{"formula": "Ga5AlP6", "sg": "Pm", "case": "-1.5% isotropic strain within the (001) plane", "xc": "PBEsol", "remark": "doubtful", "effective mass of electrons [m_e]": 0.37}